Simulation summary

Within DFT-PBEsol, Zr₆SiGe₅ (C2, #5) is found to have a volume of 18.1 Å³/atom. K4NaLiB2P4 (Cm) (at 1 GPa) was studied in DFT-r2SCAN, where its onset of strong absorption (10 per μm) equals 2.652 eV, its reflectance at 589 nm equals 20.67 %, its refractive index at 589 nm equals 2.667, its extinction coefficient at 589 nm equals 0.000, its refractive index at 193 nm equals 1.755 and its extinction coefficient at 193 nm equals 1.211. the Nb-V-Sn compound NbV₂Sn₆ (C222, #21) was studied in PET-OMat-S (machine-learned potential), where its bulk modulus equals 94 GPa. Within DFT (LDA), chromium carbide (CrC₂) (P6/mmm, #191) (remark: not the ground state; doubtful: it relaxed to a cell whose proportions differ from the given one's by over 8%) is found to have a density of states within about 0.2 eV of the Fermi level of 0.626 states/eV per atom, a mean Fermi velocity of 3.962 10⁵ m/s and a largest spin moment on one atom of 0.000 μB.